Calculated properties

Compound & Space group & Method & Remark & Formation energy per atom [eV/atom] \\
\hline
Ag$_4$TiS$_4$ & I$\bar{4}$2m & optB88-vdW & doubtful: it includes the strain energy of another functional's geometry & -0.56 \\
GaAlSb$_2$ & P3m1 & SevenNet-0 (machine-learned potential) & - & -0.17 \\
Al4SbAs3 & Pmm2 & DFT-PBEsol & - & -0.34 \\
TaW7N8 & Fmm2 & DFT (LDA) & - & -0.86 \\
Fe$_3$Co$_2$Mn & P4/mmm & DFT-PBEsol & - & 0.03 \\
CuNiSn$_2$ & P$\bar{3}$m1 & PBE+rVV10L & doubtful: it includes the strain energy of another functional's geometry & -0.18 \\
Y$_3$AlO$_6$ & Cm & revTPSS & doubtful: it includes the strain energy of another functional's geometry & -3.35 \\
Bi3Ta2N3O4 & I-4m2 & MACE-MPA-0 (machine-learned potential) & - & -1.01 \\
Cr3Re2B & P4132 & DFT-PBE & - & 0.07 \\
CrNbSe$_4$ & P$\bar{6}$m2 & DFT-PBE & doubtful: it includes the strain energy of another functional's geometry & -0.62 \\
Sc$_3$Al$_2$GaN$_6$ & Pmm2 & DFT-PBEsol & - & -1.45 \\
CuMn2BiTe4 & Cm & DFT-PBE & - & -0.04 \\
EuSiAs & Pnma & PBE+U & - & -0.53 \\
Ni$_6$BSi$_2$ & P$\bar{6}$2m & RPBE & doubtful: it includes the strain energy of another functional's geometry & -0.42 \\
CoPtCu & I4mm & DFT-PBEsol & doubtful: it includes the strain energy of another functional's geometry & 0.02 \\
Fe$_2$CoNi & P4/mmm & PET-OMat-S (machine-learned potential) & - & 0.00 \\